Calculations on the dissociation of adsorbed CH3CH2OH into adsorbed CH2CH2OH and H on Cl-precovered Ru(0001) (5.9 Cl atoms per nm²) (1.02 nm² cell) with harmonic transition-state theory on r²SCAN+rVV10//rev-vdW-DF2 (remark: the same calculation in rev-vdW-DF2 missed its lab check on clean surfaces' barriers; the barrier may be too high, as the path starts above the reactants' lowest state; any barrier to entering the layer is left out) yield a log10 of the reaction probability per collision from the gas (300 °C, if the layer doesn't block it) of -1.4.
Calculations on the reaction N2H4* → NH2NH* + H* on Ir(211) precovered with 1.6 acac per nm² (1.82 nm² cell, acac: acetylacetonate) with harmonic transition-state theory on r²SCAN+rVV10//rev-vdW-DF2 (remark: the same calculation in rev-vdW-DF2 missed its lab check on clean surfaces' barriers; the layer has a lower arrangement that the search missed; the layer rearranges into a lower form than its reference; the search may have missed a lower arrangement of the layer; any barrier to entering the layer is left out) yield a log10 of the reaction probability per collision from the gas (300 °C, if the layer doesn't block it) of 0.0.
Calculations on the reaction CH3OH* → CH2OH* + H* on Rh(211) precovered with 1.7 hfac per nm² (1.78 nm² cell, hfac: hexafluoroacetylacetonate) with harmonic transition-state theory on rev-vdW-DF2 (remark: this method missed its lab check on clean surfaces' barriers; the layer has a lower arrangement that the search missed; the layer rearranges into a higher form than its reference, and a lower one may exist; the search may have missed a lower arrangement of the layer; any barrier to entering the layer is left out) yield a log10 of the reaction probability per collision from the gas (300 °C, if the layer doesn't block it) of 0.0.
Calculations on the reaction N2H4* → NH2NH* + H* on Mo(321) precovered with 2.7 CH2CHCH2 per nm² (1.11 nm² cell) with harmonic transition-state theory on r²SCAN+rVV10//rev-vdW-DF2 (remark: the same calculation in rev-vdW-DF2 missed its lab check on clean surfaces' barriers; any barrier to entering the layer is left out) yield a log10 of the reaction probability per collision from the gas (300 °C, if the layer doesn't block it) of 0.0.